Calculated properties

Crystal & System & Method & Electron affinity χ [eV] & experimental value \\
\hline
monoclinic HfO$_{2}$ (0 1 0) & 10.3-Å-thick slab & DFT-PBEsol & 1.78 & HfO2 (phase not stated): electron affinity = 2.7 eV \\